Crystal & Symmetry & Functional & σ$_{abs}$/V for a small spherical nanoparticle in water at λ = 400–700 nm [μm²/μm³] & σ$_{abs}$/V for a small spherical nanoparticle in water at λ = 700–1350 nm [μm²/μm³] \\
\hline
BaRh2SnGe & I4mm & r2SCAN & 18 & 5.6 \\
BaSr$_{2}$Au$_{2}$ & P4/mbm & r2SCAN & 41 & 6.6 \\
CaRuSn$_{2}$ & Cmcm & r2SCAN & 17 & 7.2 \\
Ni2InGa & P63/mmc & r2SCAN & 18 & 8.6 \\
Sr2Ag4In3Ga & P-4m2 & r2SCAN & 37 & 3.4 \\
K$_{3}$Ag$_{2}$SnCl$_{9}$ & P$\bar{3}$m1 & r2SCAN+rVV10 & 8.7 & 2.8 \\
LaCu$_{4}$ & I4/mmm & r2SCAN & 20 & 4.6 \\
Nb$_{3}$Ag & Cmmm & r2SCAN & 13 & 3.1 \\
La2Pt6Si & C2/m & r2SCAN & 15 & 3.8 \\
La$_{2}$NiCuBi$_{4}$ & P$\bar{4}$m2 & r2SCAN+rVV10 & 17 & 6.7 \\
ThNiAl$_{4}$Si$_{2}$ & P4/mmm & r2SCAN & 11 & 4.6 \\
ZrNi$_{6}$Zn$_{6}$ & Immm & r2SCAN & 18 & 3.4 \\
CoPd$_{2}$Te$_{6}$ & P$\bar{3}$1m & r2SCAN+rVV10 & 16 & 4.1 \\
MgIr$_{2}$In$_{2}$ & Immm & r2SCAN & 19 & 6.9 \\
TaNiIr & C2/m & r2SCAN & 9.5 & 4.0 \\
FeRhPd$_{2}$ & P4mm & r2SCAN & 13 & 3.5 \\